Simulation summary

At the r2SCAN level, the Pt-Hf-Al compound Pt2HfAl (No. 194) shows a mass per unit volume of 14.61 g/cm³, an E_compound − E_competing phases of -67 meV atom⁻¹, a cohesive energy of 6.56 eV atom⁻¹ and an electronic DOS g(EF) of 0.42 per eV per atom.
At the r2SCAN level, K3PtH6 (potassium platinum hydride) (No. 139) shows a mass per unit volume of 3.38 g/cm³, an E_compound − E_competing phases of 25 meV atom⁻¹ and a cohesive energy of 2.65 eV atom⁻¹.
At the r2SCAN+rVV10 level, Ca2PtGe3 (calcium platinum germanide) (No. 191) shows a mass per unit volume of 6.34 g/cm³, an E_compound − E_competing phases of -31 meV atom⁻¹, a cohesive energy of 4.60 eV atom⁻¹ and an electronic DOS g(EF) of 0.23 per eV per atom.
Measurements on CdCsF3 (Pm-3m) find a density of 5.639 g/cm³ (perovskite (cubic), 298 K, X-ray). At the r2SCAN level, cubic perovskite CdCsF3 shows a mass per unit volume of 5.60 g/cm³, an E_compound − E_competing phases of -16 meV atom⁻¹ and a cohesive energy of 3.61 eV atom⁻¹.
At the r2SCAN level, the Pt-Pb compound PtPb4 (No. 125) shows a mass per unit volume of 12.33 g/cm³, an E_compound − E_competing phases of -34 meV atom⁻¹, a cohesive energy of 3.56 eV atom⁻¹ and an electronic DOS g(EF) of 0.47 per eV per atom.
At the r2SCAN level, the Zr-Ni-Al compound ZrNiAl (No. 189) shows a mass per unit volume of 6.18 g/cm³, an E_compound − E_competing phases of -63 meV atom⁻¹, a cohesive energy of 5.32 eV atom⁻¹ and an electronic DOS g(EF) of 0.34 per eV per atom.
At the r2SCAN+rVV10 level, Lu3MgN (Pm-3m) shows a mass per unit volume of 8.95 g/cm³, a cohesive energy of 4.92 eV atom⁻¹ and an electronic DOS g(EF) of 0.731 per eV per atom.
At the r2SCAN level, CsRb2LuF6 (cesium rubidium lutetium fluoride) (No. 14) shows a mass per unit volume of 4.73 g/cm³ and a cohesive energy of 4.72 eV atom⁻¹.
According to r2SCAN+rVV10, SiCl2 (P21/m) has a mass per unit volume of 1.94 g/cm³ and a cohesive energy of 3.65 eV atom⁻¹.
In experiments on ZrSrO3 (Pnma), the density is 5.48 g/cm³. At the r2SCAN level, orthorhombic perovskite ZrSrO3 (No. 62) shows a mass per unit volume of 5.43 g/cm³, an E_compound − E_competing phases of -38 meV atom⁻¹ and a cohesive energy of 6.79 eV atom⁻¹.
According to r2SCAN, BeSrPF (No. 129) has a mass per unit volume of 3.73 g/cm³ and a cohesive energy of 4.60 eV atom⁻¹.
At the r2SCAN level, MgGa2S4 (magnesium gallium sulfide) (No. 82) shows a mass per unit volume of 3.12 g/cm³, an E_compound − E_competing phases of 6 meV atom⁻¹ and a cohesive energy of 3.82 eV atom⁻¹.